[DFT-PBEsol] CaZn2S2Se (Imm2): formation energy per atom = -1.07 eV/atom
[DFT-PBE] As2 Ga3 P1 (P3m1): C13 = 29.07 GPa, C33 = 140.7 GPa, C44 = 39.09 GPa, polycrystalline Poisson's ratio ν (Hill average) = 0.227, estimated Vickers hardness (empirical correlation) = 6.643 GPa, longitudinal wave velocity of the polycrystalline aggregate = 5.125 km/s